First-principles data

r2SCAN ΔSCF on r2SCAN+rVV10 geometries predicts that a surface Zn atom (bonded to 4 O; 1.3 Å below the adsorbate-free surface's top heavy atom; one of 2 alike) beside the adsorbed product of the step O-ZnEt* + O3 → O-Zn(OOOEt)* (earlier: ZnEt2 binds at O-H and loses Et as C2H6) on hydroxylated wurtzite ZnO(0001), with 5.6 bridging OH per nm² (coverage 0.92 per nm²) (remark: its lab check passed, but had no case like this; the slab has an unscreened polarization field; the slab's own field lowers the top's lines by roughly 0.2 eV against the substrate's; the product may have lower forms) has an EB(Zn 2p3/2) − EB(substrate Zn 2p3/2) of 0.37 eV and an initial-state contribution to the Zn 2p3/2 core-level shift relative to the substrate peak of 0.27 eV. r2SCAN on r2SCAN+rVV10 geometries gives the reaction Si-O + H2O → Si-OH + H-O of one molecule with one Si-O bond in ZrSiO₄ (amorphous) (for one 1.67 Å Si–O bond chosen for a low-energy transition state, attacked Si bonded to 4 O, leaving O bonded to 1 Si and 2 Zr at 98° and 105° to that bond) (remark: the same calculation in r2SCAN+rVV10 missed its lab check on reaction energies; a learned potential made the glass; the search is unsure in glasses with a metal) an energy of the product minus that of the free molecule plus the empty glass of -0.38 eV. r2SCAN+SOC predicts that Zr₃Al₃C₅ [P6₃/mmc] (structure optimized with r2SCAN) has a ballistic conductance per unit area across the (0001) plane of 0.0347 ×10¹⁵ S/m², a ballistic conductance per unit area across the (10-10) plane of 0.284 ×10¹⁵ S/m², a ballistic conductance per unit area across the (11-20) plane of 0.286 ×10¹⁵ S/m² and a ballistic conductance per unit area across the (10-11) plane of 0.283 ×10¹⁵ S/m². HSE06 on r2SCAN geometries predicts that the silicon recoil atom in Si₃N₄ (structure: β-Si₃N₄, coordination: 4 N, cell: 182 atoms, temperature: 0 K, knock-on direction: [0.23 0.03 -0.26 1], angle from direction to a bonded neighbor: 60°, impact parameter: 1.2 Å to N 3.4 Å ahead, recoil energy: 35.7 eV, one trajectory) (remark: not checked against measurements) has a max. PE over trajectory frames (perfect lattice taken as zero) of 28.88 eV. r²SCAN gives a Zn atom (bonded to 4 O at 1.89 to 2.02 Å) in melt-quenched amorphous InGaZnO₄ (quench rate 3 K/ps) (pristine structure from quench run 7) (remark: such values missed their lab check; a learned potential made the glass; the sign means little, as η is near 1) a C_Q(⁶⁷Zn) of 19.6 MHz and an electric field gradient asymmetry parameter of 0.94. ωB97M-V//ωB97X-D3(BJ) gives gaseous TeHEt (name: ethylhydridotellurium) a Te(5p) character of the attached electron's orbital after anion fragmentation of 98 % and an rms radius of the added electron's orbital after fragmentation of the anion of 1.7 angstrom. RPBE//rev-vdW-DF2 predicts that the reaction SiH2Cl2* → SiH2Cl* + Cl* on Ni/Si-terminated NiSi(111) precovered with 1.9 acac per nm² (1.54 nm² cell, acac: acetylacetonate) (remark: not checked against measurements) has a ΔEr (each adsorbed species calculated separately) of -1.04 eV. GGA-PBEsol predicts that an NbOI2-type monolayer of NbOCl2 (at +1% biaxial strain, in a form with no polar shift, on the polar form's lattice) (remark: not checked against measurements) has a ΔE relative to the polar phase of 81.91 meV per 8-atom cell.